Within r2SCAN+D4, Na8SF6 [R-3] (remark: doubtful) is found to have a hole effective mass m$_h$* harmonically averaged over directions of 8.829 m₀.
Within DFT (PBEsol), ordered AlSiAs$_{0.25}$P$_{0.75}$ [Cm, no. 8] is found to have a hole effective mass m$_h$* harmonically averaged over directions of 0.274 m₀, a G$_H$ of 48.43 GPa, an E$_{Hill}$ of 122.1 GPa, a maximum zone-centre phonon frequency ω$_{max}$ of the modelled cell of 486.0 cm^-1, an enthalpy of mixing ΔH$_{mix}$ from the P3m1 end members AlSiP and AlSiAs of 0.207 meV per atom and a polycrystalline Poisson's ratio ν (Hill average) of 0.260.